HfTaFe4 [F-43m] was studied in r²SCAN with spin–orbit coupling, where its Hf orbital moment for magnetization along the a axis equals -0.030 μB, its Ta orbital moment for magnetization along the a axis equals -0.029 μB and its Fe orbital moment for magnetization along the a axis equals 0.053 μB. half-Heusler ZrPdPb [F-43m] was studied in r2SCAN, where its electron band mass equals 0.56 mₑ.